Computed values

Si, substitutional Be, charge -1, spin 1/2, about C3v symmetry, nucleus: Si with 4 Si at 2.36 to 2.38 Å, 5.77 Å from the atom with the most spin, mean of 3 alike by PBEsol on HSE06 geometries (remark: probably depends on the cell's size; the isotropic part lacks core polarization) → isotropic HFCC of ²⁹Si -8.48 MHz, ²⁹Si anisotropic hyperfine parameter b (with A∥ = a + 2b) -3.79 MHz
H interstitial in amorphous In-Ga-Zn-O (In:Ga:Zn = 3:2:1) by HISS (remark: a learned potential made the glass; not checked against measurements; leaves out levels buried in the valence band; some of its traps are shallow in r2SCAN, and may ionise in a larger cell) → standard deviation over sites of the filled Kohn-Sham defect level (charge -1, as a hydroxyl beside two trapped electrons) 0.46 eV
bare Mo(110), reaction [C5H13O2Si]* + Mo(NtBu)2(NMe2)2 → NMe2* + [C5H13O2Si]Mo(NtBu)2(NMe2)* (Mo(NtBu)2(NMe2)2 = bis(tert-butylimido)bis(dimethylamido)molybdenum) at a full inhibitor layer of trimethoxy(propyl)silane (bound by Si(nPr)(OMe)3 → SiC5H13O2* + CH2O* + ½ H2; 2.0 per nm²), 1.54 nm² cell by optB88-vdW//r2SCAN+rVV10 (remark: not checked against measurements) → adsorbed-product state energy with respect to the isolated reactants 1.18 eV
bixbyite In2O3, Mg dopant on an In site neighboring a F dopant on an O site, charge +1, spin 1/2, on the In site with 6 O at a mean 2.18 Å, about C1 symmetry, nucleus: F with 1 Mg at 2.14 Å and 3 In at 2.23 to 2.42 Å, part of the defect, 3.02 Å from the atom with the most spin by DD-PBE0 on HSE06 geometries → a_iso(¹⁹F) -4.04 MHz, anisotropic ¹⁹F hyperfine constant b (A∥ = a + 2b) 5.27 MHz, net unpaired spin inside the atomic Voronoi polyhedron 0.001 electrons
reactant-side complex (gas-phase protolysis, MoCl5 + CH3OH → Mo(CH3O)Cl4 + HCl), spin doublet by PW6B95-D3(BJ)//ωB97X-D3(BJ) (remark: not checked against measurements) → enthalpy relative to the separated reactants at 298 K -66.4 kJ mol⁻¹
amorphous SiO2 surface bearing 4.1 OH groups per nm², Mo(CO)6 adsorbed on a full inhibitor layer of 1,3-dimethylimidazol-2-ylidene (bound by IMe + H* → C5H9N2*; 0.7 per nm²), 1.45 nm² surface unit cell by transition-state theory on HSE06-D3(BJ)//r2SCAN+rVV10 (remark: not checked against measurements; one patch of a glass that a learned potential made; the slab has a lower form; with estimated vibrations) → Arrhenius desorption activation energy of the intact molecule at 250 °C 0.55 eV, log10 of the rate coefficient for molecular desorption in s⁻¹ at 150 °C 9.8, log10 of the rate coefficient for molecular desorption in s⁻¹ at 250 °C 11.1, log10 of the rate coefficient for molecular desorption in s⁻¹ at 350 °C 12.0
the transition state of the gas-phase addition VOCl3 + SiH4 → VH(SiH3O)Cl3, singlet path by ωB97X-D3(BJ) → absolute value of the imaginary frequency 466 1/cm, V–Si bond length (additional bond between the reactants) 2.67 Å, V-Si Mayer bond order (extra bond between the reactants) 0.27, Hirshfeld charge of the first reactant fragment -0.17 e
aqueous oxidation of the Ge-Ge bond of Ge(SiH3)2(OH)-GeH3 (a cluster model of SiGe) by peracetic acid, concerted oxidation with 3 additional explicit waters, etchant concentration 1 mol L⁻¹ by ωB97M-V/SMD//B3LYP-D4 (remark: this method missed its lab check) → ΔG of the reactant complex vs. separated reactants (25 °C) 17.7 kJ mol⁻¹, ΔG of the product complex vs. separated reactants (25 °C) -352.8 kJ mol⁻¹
Ir single atom + V_S(top) + V_S(bottom), nearest pair, in free-standing 1T-HfS2 monolayer by r2SCAN+rVV10 (remark: this method missed its lab check) → E_bind at the most favourable binding site, free-atom reference, positive when bound 8.42 eV, energy at the top of the pass-through barrier, relative to the atom far from the sheet -5.99 eV, energy at the most stable site relative to bulk Ir -0.84 eV, transition-state energy for passing through the sheet, relative to bulk Ir 1.59 eV, energy of the most strongly bound site measured from the adatom state on the pristine sheet -3.57 eV, energy difference between the penetration transition state and an adatom on the pristine sheet, positive if the transition state is higher -1.13 eV
bare Ru(0001), N atom (bonded to 2 C, and to Ru of the surface) of intact adsorbed 1,2,4-triazole, coverage 0.99 per nm² by r2SCAN ΔSCF on r2SCAN+rVV10 geometries (remark: not checked against measurements) → core-level N 1s binding-energy shift (relative to N bonded to 2 C in gaseous triazole, after adding the adsorbate-free surface's work function) -1.56 eV, initial-state part of the N 1s shift (relative to N bonded to 2 C in gaseous triazole, after adding the adsorbate-free surface's work function) 1.99 eV, final-state (screening) part of the N 1s shift (relative to N bonded to 2 C in gaseous triazole, after adding the adsorbate-free surface's work function) -3.55 eV
reaction cyclo[CH(Si)CHCHCHCH]* → (Cp)* + Si* on Si-terminated IrSi(011) (axes b < a < c) by r2SCAN+rVV10//rev-vdW-DF2 (remark: the same calculation in rev-vdW-DF2 missed its lab check) → reaction barrier measured from the adsorbed reactant 0.49 eV
amorphous SiCN:H dielectric whose H atomic fraction is 39% (represented by Si36N22C28H54), one Ar atom, at the bottleneck of one simulation cell, centered 1.81 Å from the nearest atom of the unperturbed glass, shortest guest–host contact Ar···H 2.62 Å by r2SCAN on r2SCAN+rVV10 geometries (remark: not checked against measurements; the glass is a bond-switching model) → activation energy of permeability (peak of the lowest-barrier path across the glass, gas-phase reference) 0.40 eV, diffusion activation energy E_D (maximum along the most favourable pathway through the glass, measured from the most stable site) 0.46 eV